HSE06 hybrid DFT gives Co₃Tl₂Cl₈ in C2/m a theoretical minimum direct energy gap of 3.73 eV and a theoretical band gap in the presence of spin-orbit coupling of 3.72 eV.
r2SCAN meta-GGA predicts that Ni6InSi in P4/mmm has an atomic volume of 11.5 Å3/atom.
r2SCAN+rVV10 gives AgBa₂As₃ in Fmmm a closest As–As contact distance of 2.50 Å, a shortest Ag–As bond length of 2.53 Å and a shortest Ba–As bond length of 3.25 Å.
r2SCAN meta-GGA predicts that BaF₃ in R-3m has a formation enthalpy of -3.14 eV/atom.
r2SCAN meta-GGA gives PN2H in P212121 a c-axis hole mass m_h,c of 0.91 m0, an effective mass of holes in the a direction of 2.0 m0 and a b-axis hole effective mass of 2.0 m0.
r2SCAN+rVV10 predicts that Ca₂SrTe₃ in P-3m1 has an atomic volume of 33.6 Å3/atom.
r2SCAN meta-GGA predicts that Ga₃Ir₄MnLa₂ in P-4m2 has a mean atoms-in-molecules (AIM) basin volume for La of 20.6 Å^3, a mean atoms-in-molecules (AIM) basin volume for Mn of 12.7 Å^3, a mean atoms-in-molecules (AIM) basin volume for Ir of 23.8 Å^3 and a mean atoms-in-molecules (AIM) basin volume for Ga of 13.4 Å^3.
r2SCAN meta-GGA gives Zn₃Ag₂Ba in P6/mmm a bulk elastic modulus of 59 GPa.
r2SCAN meta-GGA gives In₆Pd₅Ca₃ in Pmmn an average partial charge on calcium by Bader partitioning of 1.40 e, an average partial charge on palladium by Bader partitioning of -0.99 e and an average partial charge on indium by Bader partitioning of 0.12 e.
r2SCAN meta-GGA gives AlTa₄C₃ MAX phase a CIELAB lightness L* of 81, a colour parameter a* of -3, a CIELAB b* of 4 and a chroma in the CIE L*a*b* colour space of 5.
r2SCAN shifted to the HSE06 gap predicts that Np₂Pa₂S₇ in Cm has an index of refraction along b at a wavelength of 589 nm of 2.48, a refractive index at 589 nm in a direction 45° from the a axis of 2.62 and a refractive index at 15° from [001] at a wavelength of 589 nm of 3.09.
r2SCAN meta-GGA gives Sr₃GeO₅ in P4/ncc a hole effective mass in the ab plane of 2.0 m0 and a c-axis hole mass m_h,c of 8.3 m0.
r2SCAN shifted to the HSE06 gap predicts that Mo₂CuSbO₈ in C2/c has a theoretical offset of the absorption onset above the band gap of 0.08 eV, a photon energy at which the direct absorption coefficient reaches 10 μm⁻¹ of 1.74 eV, a 589 nm absorption coefficient due to k-conserving transitions of 23 per μm and a theoretical maximum power conversion efficiency of a 0.5 μm thick solar cell from direct absorption of 28.7 %.
r2SCAN+U gives Na2CuNiF6 in P21/c an atomic volume of 11.4 Å3/atom.
r2SCAN meta-GGA gives TiCuTlF₆ in P-31c a formation enthalpy of -2.73 eV/atom.
r2SCAN meta-GGA predicts that Ca2CoNi2As3 in Immm has a shortest Ni–As bond length of 2.25 Å, a shortest Co–As bond length of 2.30 Å, a shortest Ca–As bond length of 3.01 Å and a shortest Ca–Ni bond length of 3.08 Å.